r²SCAN run on amorphous InGaZnO4 (cooled at 270 K/ps), Zn atom (bonded to 4 O; 3.66 Å from the defect) at interstitial H (charge +1; as a hydroxyl; nearest metals Ga at 2.3 Å, Ga at 2.5 Å, In at 3.2 Å, Ga at 3.4 Å and In at 3.5 Å) (remark: such values missed their lab check; a learned potential made the glass; includes a lasting rearrangement of the glass) finished: quadrupole coupling C_Q of ⁶⁷Zn = 18.8 MHz, field-gradient asymmetry η = 0.87
LAK on r2SCAN geometries run on amorphous 5:1:6 indium-gallium-zinc oxide, Zn atom (bonded to 4 O; 3.70 Å from the defect) at an O vacancy holding one H (charge +1; as H on metal; the missing O was bonded to 4 In; nearest metals In at 1.9 Å, In at 2.3 Å, In at 2.3 Å, In at 2.4 Å and In at 3.8 Å) (remark: such values missed their lab check; a learned potential made the glass) finished: quadrupole coupling C_Q of ⁶⁷Zn = 17.0 MHz
r²SCAN run on amorphous In-Zn-O with In:Zn = 1:3, Zn atom (bonded to 4 O at 1.95 to 2.05 Å) (the higher in coupling of 2 such), pristine structure from quench run 4 (remark: such values missed their lab check; a learned potential made the glass) finished: quadrupole coupling C_Q of ⁶⁷Zn = 18.7 MHz, field-gradient asymmetry η = 0.80
LAK on r2SCAN geometries run on amorphous 5:1:3 indium-gallium-zinc oxide, Zn atom (bonded to 4 O; 3.78 Å from the defect) at an O vacancy holding one H (charge +1; as H on metal; the missing O was bonded to 3 In and 1 Ga; nearest metals Ga at 1.8 Å, In at 2.2 Å, In at 2.3 Å, In at 2.3 Å and In at 3.4 Å) (remark: such values missed their lab check; a learned potential made the glass) finished: quadrupole coupling C_Q of ⁶⁷Zn = 25.6 MHz